First-principles data

[r2SCAN+rVV10] AlSSi in R-3m, #166, (0001) facet: ionization potential (IP) = 4.80 eV
[DFT-r2SCAN] Mg5ZnO6 in C2/m (remark: without LO-TO splitting): highest optical phonon frequency at Γ = 575 cm^-1
[TASK] Mg2ZnS3 in Cc: calculated min. direct gap minus E_g (TASK mGGA) = 0.00 eV
[DFT-r2SCAN] Ca3Ir2O9 in R-3c, #167: magnetization M = 0.00 μB per atom